Crystal & Case & Theory & Shortest Rh–O distance [Å] \\
\hline
gaseous Rh(OMe)2⁻ & triplet, rearranged, anion of: dimethoxorhodium & ωB97X-D3(BJ) & 1.962 \\